Computed values

Task: estimate the hybrid DFT (HSE06) result for the point defect Ca_Ga in wurtzite GaN (charge +1, spin 1, about Cs symmetry, nucleus: Ga with 4 N at 1.93 to 1.95 Å, 3.4 Å from the atom with the most spin, mean of 2 alike).
Answer: quadrupole coupling eQVzz/h of ⁶⁹Ga -4.32 MHz, field-gradient asymmetry η 0.32, net spin on the atom (in its Voronoi cell) -0.003 electrons, net s spin on the atom (in its PAW sphere) -0.001 electrons, net p spin on the atom (in its PAW sphere) -0.002 electrons and net d spin on the atom (in its PAW sphere) 0.001 electrons